- calcite-type VBO3 (R-3c, No. 167): r2SCAN+U swelling on filling with Li 22.7 %, mean voltage on filling with Li 0.68 V, energy above rivals once filled with Li 168 meV per atom, Li atoms taken up per formula unit 1, mean binding energy of Li in the voids 0.68 eV
- Mg2MnNb2O8 (C2/c, No. 15): r2SCAN+U swelling on filling with Li 7.9 %, mean voltage on filling with Li 0.82 V, energy above rivals once filled with Li 120 meV per atom, Li atoms taken up per formula unit 2, mean binding energy of Li in the voids 0.82 eV
- CeHgV2O8 (I-4m2, No. 119): DFT-r2SCAN swelling on filling with Li 6.7 %, mean voltage on filling with Li 2.63 V, mean binding energy of Li in the voids 2.63 eV, Li atoms taken up per formula unit 1, energy above rivals once filled with Li 76 meV per atom
- Ca2Ni3O8 (C2/m, No. 12): r2SCAN+U swelling on filling with Li 3.8 %, mean voltage on filling with Li 3.72 V, energy above rivals once filled with Li 14 meV per atom, mean binding energy of Li in the voids 3.72 eV
- Mg5CdO6 (C2/m): DFT-r2SCAN swelling on filling with Li 41.3 %, mean voltage on filling with Li -0.04 V, mean binding energy of Li in the voids -0.04 eV, Li atoms taken up per formula unit 2, energy above rivals once filled with Li 297 meV per atom
- alpha-Cu3V2O8 (P-1, No. 2): r2SCAN+U swelling on filling with Li 10.3 %, mean voltage on filling with Li 2.97 V, energy above rivals once filled with Li 34 meV per atom, Li atoms taken up per formula unit 2, mean binding energy of Li in the voids 2.97 eV
- K2V3O8 fresnoite: r2SCAN+U swelling on filling with Li -1.4 %, mean voltage on filling with Li 1.74 V, energy above rivals once filled with Li 98 meV per atom, Li atoms taken up per formula unit 2, mean binding energy of Li in the voids 1.74 eV
- VO2(B): r2SCAN+U swelling on filling with Li 2.9 %, mean voltage on filling with Li 2.44 V, energy above rivals once filled with Li 41 meV per atom, Li atoms taken up per formula unit 0.25, mean binding energy of Li in the voids 2.44 eV